Simulation summary

crystal, space group, case, expt., functional, remark, result
SnGeTe2, P4/mmm, (100)-plane biaxial strain: +2%, -, GGA-PBEsol, -, strain energy 7.067 meV per atom; mean in-plane stress (negative in compression) 1.980 GPa
AlGaB2N4, Amm2, -2% [001] uniaxial strain, -, MACE-MPA-0 (machine-learned potential), -, strain energy 2.638 meV per atom; uniaxial stress σ (positive in tension) -5.018 GPa
ZnV2P4O14, P-1, -, -, PBE0, -, net spin moment 0.19 μB per atom
Sn2GeSiO8, Cmmm, -, -, GGA-PBEsol, -, ΔH_f -1.95 eV/atom
zinc blende indium phosphide, -, -, "static permittivity = 12.5 (cubic, 298 K)", LDA, doubtful, static k value 14.9
Ca4P2O, I4/mmm, -, -, r2SCAN+rVV10, -, stiffness matrix element C33 134.9 GPa; stiffness matrix element C44 44.25 GPa; Poisson's ratio (Hill) 0.208; isotropic aggregate V_P 7.143 km/s; transverse sound velocity v_t of the polycrystalline aggregate 4.337 km/s; Debye temperature from elastic constants 513.8 K
TaMoSe4, Pmmn, (010)-plane biaxial strain: +3%, -, PBE+D3(BJ), -, atomic volume 21.4 Å³ per atom
InAlS3, P63/mmc, -, -, GGA-PBE, -, conduction-band effective mass 0.13 m_0
HgCd3S4, Cm, -, -, HSE06@PBE, -, calculated electronic band gap 1.49 eV
WTa3Si2Ge2, Pm, -, -, SevenNet-0 (machine-learned potential), doubtful: it relaxed to a cell whose proportions differ from the given one's by over 8%, atomic volume 16.6 Å³ per atom
BaPbTiSnO6, P42/mmc, -0.8% uniaxial strain along [001], -, GGA-PBE, -, average Poisson strain 0.225 %
TiSnSe4, P3m1, +2.25% [0001] uniaxial strain, -, r2SCAN+rVV10, -, lowest q = 0 optical phonon frequency ν_opt (minus sign if imaginary) 16.92 cm-1
Fe3TlSe3, P6_3/m, FM ordering, -, optB86b-vdW, -, net spin moment 0.86 μB per atom
CoPt2Ni3Si6, P4mm, (001)-plane biaxial strain: +1%, -, LDA (VWN), -, "near-Fermi-level density of states (DOS, window half-width ≈ 0.4 eV) 0.290 states/eV per atom"
GeSi2O6, C2, -, -, GGA-PBEsol, -, atomic volume 13.0 Å³ per atom
zinc blende SiGe, -, -, -, GGA-PBEsol, -, mean electronic dielectric constant ε_∞ 15.04